DFT results

According to HSE06, a (010) slab of orthorhombic ZnGaNO [#26] (slab thickness = 11.2 Å) has a calculated band gap of 2.36 eV.